Simulation summary

Task: estimate the hybrid DFT (HSE06) result for monoclinic In2SnSe4 (C2/m, no. 12).
Answer: calculated Eg (direct) 0.83 eV and calculated band gap with SOC 0.12 eV

Q: What does DFT (r2SCAN) give for Ho4TeSe3 (P63/mmc)?
A: The elongation of the Wulff shape is 1.03, the flatness of the equilibrium crystal shape is 1, the mean specific surface energy of the Wulff polyhedron is 0.77 J m⁻², the formation energy ΔEf for a 5 nm crystallite is -1.713 eV atom⁻¹, the Wulff shape sphericity Ψ is 0.94 and the A({0001})/A_total from the Wulff construction is 3.7 %.

Task: estimate the r2SCAN+rVV10 result for rhombohedral Sc4GeSe3 (R-3m, no. 166).
Answer: mean atomic volume 20.4 Å^3/atom

Q: What does r2SCAN+U give for monoclinic aluminum orthovanadate (C2/m, no. 12)?
A: The mean atomic volume is 10.6 Å^3/atom.

Task: estimate the the study of a defect (r2SCAN, against HSE06's band edges) result for an As substitutional on S in triclinic AgZn3GaS5 (P1, no. 1).
Answer: E_form (mid-gap Fermi level, growth conditions favoring the defect) 0.95 eV

Task: estimate the r2SCANh result for rhombohedral CoPt7N16 (R-3, no. 148).
Answer: net magnetization 0.00 μ_B/atom

Experimentally, CsLuCdTe3 (Cmcm) has a density of 6.106 g/cm³ (orthorhombic, X-ray density).
Q: What does HSEsol give for orthorhombic CsLuCdTe3 (Cmcm, no. 63)?
A: The calculated Eg (direct) is 2.18 eV, the calculated band gap with SOC is 1.81 eV, the density is 6.18 g/cc and the decomposition energy (negative if stable) is -9 meV atom⁻¹.

Q: What does DFT (r2SCAN) give for the monoclinic Ca7Mg4AuO12 (20-1) surface (Cm, no. 8)?
A: The surface energy is 0.66 J m⁻².

Task: estimate the RPBE result for the monoclinic Zr2Ta3Si4 (100) surface (P21/c, no. 14) (remark: on (100), nearest to Ta).
Answer: dissociative adsorption barrier of gas-phase H2 (RPBE) 0.21 eV

Q: What does hybrid DFT (HSE06) give for scheelite thorium germanate?
A: The calculated Eg (direct) is 6.02 eV and the calculated band gap with SOC is 5.98 eV.

Q: What does DFT (r2SCAN) give for YHgIn (P-62m)?
A: The calculated electronic band gap is 0.00 eV.

Q: What does r2SCAN+D4 give for monoclinic AlB15Se16 (Cm, no. 8)?
A: The enthalpy of formation is -0.23 eV atom⁻¹.

Task: estimate the DFT (r2SCAN) result for triclinic Ca16TiSi7O32 (P1, no. 1).
Answer: enthalpy of formation -3.31 eV atom⁻¹

Q: What does r2SCAN+rVV10 give for the tetragonal ScGa3(NO2)4(NO3)16 (110) surface (I-4, no. 82)?
A: The surface energy is 0.18 J m⁻².

Measurements on MgSiO3 (Pbcn) find a shear modulus of 63 GPa (protoenstatite, 298 K, isotropic average). Measurements on MgSiO3 (phase not stated) find a Young's modulus of 90 GPa (ceramic).
Task: estimate the DFT (r2SCAN) result for MgSiO3 (Pbcn).
Answer: shear modulus G 70 GPa and elastic modulus 174 GPa

Q: What does DFT (r2SCAN) give for orthorhombic Pb7In16HfO40 (Fmm2, no. 42)?
A: The mean atomic volume is 14.9 Å^3/atom.